{"compound": "bare (0001) β-Si3N4", "system": "surface Si atom (bonded to 4 N; 0.6 Å below the adsorbate-free surface's top heavy atom) beside reacted MoF6 (split into F3Mo (on N) and 3 × F (on Si)), θ = 0.67 nm⁻²", "method": "HSE06 ΔSCF on r2SCAN+rVV10 geometries", "remark": "its lab check passed, but had no case like this; the surface is metastable, as it has a lower form; other products may be lower", "Si 2p3/2 core-level binding energy (CLBE, from the surface's pre-adsorption vacuum level, aligned to one measured peak) [eV]": 107.83, "Si 2p3/2 CLS relative to the substrate component [eV]": 1.02}
{"compound": "V_N–H complex near the Al2O3/Al0.25Ga0.75N(0001) interface", "system": "1.5 Å inside Al0.25Ga0.75N from interface 1, Al2O3/Al0.25Ga0.75N on the (0001) Ga face", "method": "DFT-r2SCAN", "remark": "one site in one model; the passivant doesn't stay bonded at the defect; its depth differs with its charge; this method missed its lab check", "O–H separation at charge state +4 [angstrom]": 1.000, "harmonic ν(O-H) at charge state +4 [1/cm]": 2954, "anharmonic O-H stretch LVM frequency, charge state +4 [1/cm]": 2579, "O-D stretch frequency in the harmonic approximation, charge state +4 [1/cm]": 2151, "O-D local vibrational mode (LVM) frequency with anharmonic correction, charge state +4 [1/cm]": 1950}
{"compound": "an O vacancy with added F near the interface of amorphous Al2O3 on amorphous InGaZnO4", "system": "1.6 Å into the amorphous InGaZnO4 from interface 2", "method": "DFT-HSE06", "remark": "one site in one model; includes a wider rearrangement of the stack; a lower structure may be missing; not checked against measurements", "energy to release F to an interstitial site 6.3 Å into amorphous InGaZnO4, Fermi level at the VBM of amorphous InGaZnO4 [eV]": 1.39, "binding energy of F relative to interstitial F at 6.3 Å into the amorphous InGaZnO4, positive for bound, EF at the a-InGaZnO4 midgap [eV]": 1.39}
{"compound": "W monomer on Ru(0001) with a quarter of the first-layer atoms replaced by Ag", "method": "DFT-PBEsol", "remark": "the added element's arrangement is assumed", "shortest adatom–Ru bond length at the global-minimum site [angstrom]": 2.33, "adsorption height at the most stable site, measured from the clean surface's topmost atom [angstrom]": 1.28, "Bader charge at the lowest-energy site [e]": 0.49, "magnitude of the Hirshfeld atomic spin population N↑ − N↓ of the adatom at the minimum-energy site [μB]": 0.00}
{"compound": "cubic NiAl", "space_group": "#221", "system": "adsorbed H* on the (110) facet, H line density of one atom per 9.9 Å of ledge, unreconstructed vicinal (5 4 -1) face with ledges along [1-11] and terraces 10.5 Å across", "method": "RPBE on rescaled PBEsol geometries", "remark": "the same calculation in r2SCAN+rVV10 missed its lab check", "energy gain on moving from the preferred terrace site to the preferred step site (positive if more stable at the step) [eV]": 0.13, "step energy change Δβ per unit length (H moved from terrace to step) [meV/Å]": -12, "dilute-limit Boltzmann estimate of log10(best step site occupancy/best terrace site occupancy) at 25 °C": 2.1, "dilute-limit Boltzmann estimate of log10(best step site occupancy/best terrace site occupancy) at 200 °C": 1.3, "dilute-limit Boltzmann estimate of log10(best step site occupancy/best terrace site occupancy) at 400 °C": 0.9}
{"compound": "cubic Cu", "space_group": "#225", "system": "substitutional Ni-Cl pair (both on Cu sites), supercell of 108 sites, pair distance 4.41 Å, ideal sites 4.37 Å apart, 2 shared host neighbours", "method": "DFT-r2SCAN", "μ(Ni) [μB]": 0.00, "μ(Cl) [μB]": 0.00}
{"compound": "molybdenite (MoS2)", "space_group": "#194", "system": "oxygen–titanium defect pair (O(S)–Ti(Mo)), 2H, expt. lattice constants, q = -1, Cs defect symmetry", "method": "DFT-HSE06", "O–Ti bond length at the defect [angstrom]": 1.979}
{"compound": "bare Rh(111)", "system": "band of the Mo-Cl stretch of Cl bonded to Mo (one mode per cell) at the reacting site before the step MoO2Cl* → MoO2* + Cl* (earlier: MoO2Cl2 dissociates at its bond to Cl), 1.0 nm² cell", "method": "r2SCAN+rVV10", "remark": "such values missed their lab check in r2SCAN+rVV10", "harmonic frequency ω [1/cm]": 413}